La8PdSn2 (0 0 1) [No. 12], film 6.4 angstroms in thickness; AM05; work function: 2.38 eV
Cd6Se5Te (10-10) [No. 157], film 13.1 angstroms in thickness; r2SCAN meta-GGA; surface energy: 0.32 J/m2